HfSn3S7Se (Pm), -1% uniaxial strain along [100] by PBE+D3(BJ) -> computed energy gap 0.0 eV
TiCoNiSi6 (P3m1) by AM05 -> computed energy gap 0.0 eV